First-principles data

## α-cristobalite SiO2(101) with 4.9 single silanols per nm², reaction O-Si(SiCl3)Cl(OH)* + H2O → O-Si(SiCl3)(OH)2* + HCl (co-reactant's ligand exchange; following O-H* + Si2Cl6 → O-Si(SiCl3)Cl2* + HCl and then O-Si(SiCl3)Cl2* + H2O → O-Si(SiCl3)Cl(OH)* + HCl; the grafted Si is bonded to one O of the surface; SiCl3 = trichlorosilyl), 1.63 nm² cell
HSE06-D3(BJ)//r²SCAN+rVV10 with a ωB97M-V cluster correction results
remark: not checked against measurements
reactant E_ad (negative for exothermic adsorption): -0.76 eV
reaction energy with reactants and products at infinite separation: -0.08 eV
ΔE (separated reactants → adsorbed products, before desorption): -0.36 eV
desorption energy E_des of the gaseous product: 0.28 eV

## otherwise H-saturated Si(110), reaction SiCl4(g) → SiCl3* + Cl* (dissociative adsorption) at two top atoms that face each other across a trough (bare Si and bare Si), surface supercell of 1.25 nm²
r²SCAN+rVV10 results
remark: not checked against measurements
pre-reaction adsorption energy, negative when bound: -0.32 eV
E_rxn (product vs. separated reactants): -2.21 eV

## Ge(111) terminated with one H per outermost Ge atom, etch step (*Ge)3GeI + I2(g) → (*Ge)2GeI2 + *GeI (I2 breaking the Ge-Ge back bond), cell area 1.25 nm²
HSE06-D3(BJ)//r²SCAN+rVV10 results
remark: not checked against measurements
binding energy of the reactant on the surface before reaction (negative if bound): -0.58 eV